First-principles data

1. VTl3O4 (space group I-43m, no. 217): r²SCAN ΔHf -1.60 eV atom⁻¹
2. LaH3 (space group Pm-3m, no. 221): HSE06 volume per atom 24.7 Å3/atom
3. TaBa3F11 (space group Fmmm, no. 69): r2SCAN+rVV10 total magnetic moment per atom 0.00 μB per atom
4. TlCuMg17Cd5S24 (space group P1), (001) surface: r²SCAN γ_surf 0.59 J/m2
5. MoBiSrLiO6 (space group Pna2_1, no. 33): r²SCAN crystal density 5.01 g cm⁻³, decomposition energy ΔEd (compound minus competing phases) 51 meV per atom, crystal binding energy relative to isolated atoms 5.09 eV atom⁻¹
6. GaCsTe2 (space group I4/mcm, no. 140): the study of doping limits (r2SCAN, against HSE06's band edges) p-type Fermi level limit above Ev -0.33 eV, n-type Fermi-level pinning position below the conduction band edge 0.54 eV
7. MgHf4MoN6 (space group C2/m): r²SCAN (remark: the magnetic order is undecided) total magnetic moment per atom 0.01 μB per atom
8. Ag24TaO32P7 (211) (space group I23, no. 197): r²SCAN γ_surf 0.52 J/m2
9. TaScCd2O6 (space group P2_1/c, no. 14): r²SCAN ΔHf -2.60 eV atom⁻¹
10. MgAl6SiP8 (space group Pm), (023) surface: r²SCAN γ_surf 0.94 J/m2
11. AlPmO3 (space group R-3c, no. 167): r²SCAN (remark: 4f moments left out) total magnetic moment per atom 0.00 μB per atom
12. Li2CuPO4 (space group Pmn21): HSE06 theoretical band gap 3.67 eV